Task: estimate the RPBE result for diffusion of the interstitial C along the Σ3 (112)[1-10] symmetric tilt grain boundary in fluorite CoSi2 (remark: not checked against measurements; some host atoms leave their sites in the lowest form; the defect's lowest form includes an antisite, and might come apart).
Answer: energy of the defect at the boundary minus that of the same defect in bulk CoSi2 -0.75 eV

Task: estimate the HSE06 ΔSCF result for a Ge atom (bonded to 1 O at 1.84 Å and 3 Ge at 2.49 to 2.55 Å; 0.0 Å from the defect's centre; 0.3 Å into the Ge from the interface) at a Ge dangling bond (backed by three Ge) (charge +1; 0.3 Å into the Ge from the interface) in a stack of Al2O3 on (001) germanium (remark: atoms' shifts narrowly missed their lab check; one small model of the interface; includes a wider rearrangement of the stack).
Answer: Ge 2p CLS vs. the average BE inside defect-free Ge 0.81 eV